Computed values

Formula  Space group  System  Method  Remark  Result
Mg1 S3 Sr2  P-3m1, #164  (10-10) slab, 14.0 Å slab  HSE  -  surface energy 0.87 J/m2
Ag7 Au1 Ti4  I4mm, #107  -  GGA-PBEsol  -  volume 16.6 Å³/atom
Cd1 In1 P1 S1  R3m, #160  -  GGA-PBEsol  -  volume 25.0 Å³/atom
Zr2IrZn  P21/m  -  GGA-PBEsol  -  density of states within about 0.2 eV of the Fermi level 0.511 states/eV per atom
Fe1 Ga1  R-3m, #166  Ru_Fe (site 1 of 3), 1/13 substitution  PET-OMat-S (machine-learned potential)  -  substitution energy 0.43 eV
Cd1 Na2 O4 Ti1  I-4, #82  -  GGA-PBEsol  -  computed widest gap near the Fermi level 2.769 eV; computed gap between filled and empty levels 2.769 eV
Hg2Zn3S3Se2  R3m  neutral Zn interstitial, 40-atom cell  optPBE-vdW  doubtful  net spin moment of the cell 0.125 μB; largest spin moment on one atom 0.022 μB
Zr2Pt3Se10  C2/m  -  r2SCAN+D3(BJ)  -  volume 23.3 Å³/atom
ordered Hf0.6Ti0.4C  C2/m, #12  Ag_Ti, 1/6 substitution  GGA-PBEsol  -  density of states within about 0.4 eV of the Fermi level 0.259 states/eV per atom
Mo1 Ta1 W2  Imm2, #44  -  MACE-MPA-0 (machine-learned potential)  -  shear modulus (Hill average) 127.0 GPa; Young's modulus (Hill average) 337.5 GPa; Poisson's ratio (Hill average) 0.329; longitudinal speed of sound in a polycrystal 5.525 km/s; transverse speed of sound in a polycrystal 2.790 km/s; elastic Debye temperature 366.5 K
Pd2 Se3 Sn1  P-3, #147  -  GGA-PBEsol  -  density of states within about 0.4 eV of the Fermi level 0.484 states/eV per atom
Mo1 Ni2 Pt1  I4/mmm, #139  -  PET-OMat-S (machine-learned potential)  -  elastic constant C44 136.5 GPa; Poisson's ratio (Hill average) 0.333; longitudinal speed of sound in a polycrystal 5.245 km/s; transverse speed of sound in a polycrystal 2.625 km/s; elastic Debye temperature 371.5 K
Al3 B3 N5 P1  Cm, #8  -  HSE06+D3  -  lattice constant a 14.07 Å; lattice constant b 2.940 Å; lattice constant c 7.019 Å
AlBNP  R3m  neutral P vacancy, 64-atom cell  HSE06+D3(BJ)  doubtful  net spin moment of the cell 0.250 μB; largest spin moment on one atom 0.039 μB
Hf1 S4 Sn1  -  P_S (next to 1 Hf and 2 Sn) in a sheet, with 12.5% phosphorus  GGA-PBEsol  doubtful  ionization energy 6.31 eV
S1 Se1 Ta1  Pm, #6  -  r2SCAN+D3(BJ)  doubtful: the cells may differ in a second way, such as a distortion that only some of them made, so their differences needn't come from the stated change  density of states within about 0.4 eV of the Fermi level 0.493 states/eV per atom; energy of mixing from TaSe2 and TaS2 in the R3m structure -2.084 meV/atom